{"formula": "a 5-atom Mo cluster on bare IrO2(110)", "case": "unreacted with the surface", "xc": "RPBE", "remark": "the same calculation in r2SCAN+rVV10 missed its lab check; rests on an intact structure that is metastable against reacting with the surface; the thin slab distorts", "E_upright/heaped − E_flat [eV]": -0.55}
{"formula": "Ir", "sg": "Fm3̄m", "case": "free-standing 3.11 nm thick (111) film, 14 atomic layers, with 7.8 F atoms/nm² adsorbed in an ordered layer on the top face, 300 K, current along [1-21]", "xc": "RPBE on rescaled r²SCAN geometries", "remark": "not checked against measurements", "ballistic electrical conductance per unit transverse length [G₀/nm]": 60.6, "Sharvin conductance per unit area [×10¹⁵ S/m²]": 1.49, "conductance per unit cross section relative to bulk in the ballistic limit": 0.756, "CRTA conductivity divided by the bulk value at identical τ": 0.592, "fraction of the adsorbate-free film's ballistic conductance along the same lattice direction": 0.900}